| Crystal | Space group | Case | Functional | Computed band-gap energy [eV] |
|---|---|---|---|---|
| AgCu3O2(0001) surface | R-3m | 9.2 Å thick | PBEsol+U+D3 | 1.01 |